Task: estimate the rVV10 result for Pt₃Te₈(0001) surface (space group R3̄, #148) (thickness t = 10.8 Å).
Answer: E_vac − E_F 4.79 eV

Task: estimate the HSE06 result for the (100) surface of Cu8P (space group I4/mmm) (11.3 Å film).
Answer: E_vac − E_F 4.21 eV

Q: What does WC give for HfAu₂Al(101̄0) surface (space group P6₃/mmc, #194) (thickness t = 11.4 Å)?
A: The E_vac − E_F is 4.18 eV.

Q: What does MS-PBEl give for NbWMo₂(110) surface (space group F4̄3m, #216) (thickness t = 9.0 Å)?
A: The E_vac − E_F is 4.47 eV.

Task: estimate the PBEsol result for the (100) surface of BaCoSi2 (space group Pmmn) (9.7 Å film).
Answer: E_vac − E_F 3.16 eV

Q: What does HSE06 give for Mg₃Y₃Pd₂Au(101̄0) surface (space group P6̄2m, #189) (thickness t = 6.4 Å)?
A: The E_vac − E_F is 3.06 eV.

Q: What does rev-vdW-DF2 give for the (110) surface of LaPt (space group Fm-3m) (4.2 Å film)?
A: The E_vac − E_F is 3.47 eV.

Q: What does HISS give for In₂MnTeO₈(100) surface (space group Cmmm, #65) (thickness t = 9.9 Å)?
A: The E_vac − E_F is 6.36 eV.

Q: What does r2SCAN give for a (11-20) film of ZrTa₂WC₄ (~8 Å thick, outermost Ta replaced by Nb)?
A: The E_vac − E_F is 3.63 eV.

Q: What does r2SCAN+rVV10 give for a sheet of AuSb₂S₂ (space group P2₁/m, #11) (2-layer) (remark: doubtful)?
A: The E_vac − E_F is 5.29 eV.

Q: What does HSEsol give for a (11-20) film of Sc2SnN (about 10 Å thick (on the ordered crystal's own axes), with Al for the outermost Sc)?
A: The E_vac − E_F is 4.33 eV.

Q: What does MS-B86bl give for a (101) film of TaCu (thickness ≈ 10 Å, indexed as {221} in the underlying cubic cell)?
A: The E_vac − E_F is 4.42 eV.

Task: estimate the HSE06 result for Sc₄Ni₂GaGe₄(110) surface (space group C2/m, #12) (thickness t = 3.8 Å).
Answer: E_vac − E_F 3.67 eV

Q: What does HSE06 give for a (110) film of RhPt2Al3 (about 8 Å thick)?
A: The E_vac − E_F is 4.96 eV.

Q: What does r2SCAN give for Cs₃NaTe₄(100) surface (space group Immm, #71) (thickness t = 8.6 Å)?
A: The E_vac − E_F is 3.05 eV.

Task: estimate the r2SCAN result for the (11-20) surface of SrMgAgZn (space group R3m) (9.3 Å film).
Answer: E_vac − E_F 3.34 eV

Q: What does r2SCAN give for a (010) film of MgPd₃P (approximately 8 Å thick, indexed in the ordered unit cell, with Li on the outermost Mg sites)?
A: The E_vac − E_F is 4.39 eV.

Q: What does PBEsol give for a neutral Se vacancy (next to 2 Mo and 1 Nb) in a sheet of NbMoSe4 (36-atom cell)?
A: The E_vac − E_F is 5.31 eV.

Q: What does HSE06 give for RuOsTe₄(110) surface (space group P2/m, #10) (thickness t = 6.4 Å) (remark: doubtful)?
A: The E_vac − E_F is 4.64 eV.

Task: estimate the PBEsol result for the (100) surface of Ni2InSn2 (space group Pmmn) (6.6 Å film).
Answer: E_vac − E_F 4.49 eV

Task: estimate the r2SCAN result for the (100) surface of TiSiNbGe3 (space group C2) (8.6 Å film).
Answer: E_vac − E_F 4.38 eV

Task: estimate the r2SCAN result for Sr₂PtIn₆(101̄0) surface (space group P3̄m1, #164) (thickness t = 11.4 Å).
Answer: E_vac − E_F 3.12 eV

Task: estimate the HSE06 result for Ti₂Co₂Pd(101) surface (space group P4/mbm, #127) (thickness t = 7.9 Å).
Answer: E_vac − E_F 3.87 eV

Task: estimate the r2SCAN result for RuNi₄(001) surface (space group Immm, #71) (thickness t = 18.6 Å).
Answer: E_vac − E_F 4.20 eV